First-principles data

Formula, Symmetry, Case, Theory, Remark, Bulk modulus B0 [GPa]
tetragonal Pt5AgP, "P4/mmm, tetragonal", -, r2SCAN meta-GGA, -, 223
monoclinic RhNiCu5, "Cm, monoclinic", -, PET-OMat-S (machine-learned potential), -, 166
rhombohedral BiGa2FeO6, "R3, rhombohedral", at the lattice parameters of BiIn2FeO6, MACE-MPA-0 (machine-learned potential), doubtful, 101
orthorhombic lutetium monogermanide, "Cmcm, orthorhombic", at the lattice parameters of YGe, GGA-PBEsol, -, 65
hexagonal CdAl2B6, "P6/mmm, hexagonal", -, HSE06 hybrid DFT, -, 185
In6N3As2Sb, Cm, -, PET-MAD-S 1.6 (machine-learned potential), -, 78
cubic CoPt7, "Fm-3m, cubic", -, SevenNet-0 (machine-learned potential), -, 236
orthorhombic Ni8GaGe2, "Immm, orthorhombic", -, GGA-PBEsol, -, 193
cubic CaTiIrAl, "F-43m, cubic", -, GGA-PBEsol, -, 132
orthorhombic EuCa2Sn4, "Immm, orthorhombic", -, MACE-MPA-0 (machine-learned potential), -, 36
Cu2MnSiS3Se, Cm, on the lattice of Cu2CdSiS3Se, GGA-PBEsol, -, 67
cubic ScNiZnAl, "F-43m, cubic", -, GGA-PBEsol, -, 120
cubic GdAu2Mg, "Fm-3m, cubic", -, GGA-PBEsol, -, 91
tetragonal Pt4Cd3Al, "I4/mmm, tetragonal", -, r2SCAN meta-GGA, -, 168
monoclinic platinum monosilicide, "C2/m, monoclinic", -, PET-OMAD-S (machine-learned potential), -, 167
rhombohedral ZnSnH6, "R-3, rhombohedral", -, PET-MAD-S 1.6 (machine-learned potential), doubtful, 55
tetragonal Rb2HgSnSe4, "I-42m, tetragonal", at the lattice parameters of K2HgSnSe4, GGA-PBEsol, -, 29
monoclinic RbNbP2O8, "C2/m, monoclinic", -, PET-OMAD-S (machine-learned potential), doubtful: the cell is unstable against strain in DFT, 27
monoclinic Fe4PtNi5, "C2/m, monoclinic", -, EAM (force field), -, 160
triclinic Ba2Zn2Se3S, "P1, triclinic", -, PET-OMat-S+D3(BJ) (machine-learned potential), -, 26
orthorhombic In3GaAs2Sb2, "Pmm2, orthorhombic", -, r2SCAN meta-GGA, -, 53
monoclinic BaKBiTe3, "P2_1/m, monoclinic", -, PET-MAD-S 1.6 (machine-learned potential), -, 25
Mg6AgGa2, P-62m, -, HSE06 hybrid DFT, -, 49
orthorhombic MgGa2Te4, "Ama2, orthorhombic", -, r2SCAN meta-GGA, -, 29
rhombohedral C3GeSi10, "R3m, rhombohedral", -, SevenNet-l3i5 (machine-learned potential), -, 110
monoclinic Y2Cd3Si2, "C2/m, monoclinic", -, PET-OMat-S (machine-learned potential), -, 66
Fe5Mn3, I4/mmm, -, GGA-PBEsol, -, 248
orthorhombic Hf2TaFe4Ge4, "Immm, orthorhombic", -, MACE-MPA-0 (machine-learned potential), -, 180
YPdSi, P63/mmc, -, GGA-PBEsol, -, 108
rhombohedral Ta2NbMo3, "R-3m, rhombohedral", at the lattice parameters of Hf2NbMo3, GGA-PBEsol, -, 188
tetragonal CaScSb2, "I4/mmm, tetragonal", -, r2SCAN meta-GGA, -, 36
hexagonal Mg4IrAuIn2, "P-6m2, hexagonal", -, MACE-MPA-0 (machine-learned potential), -, 71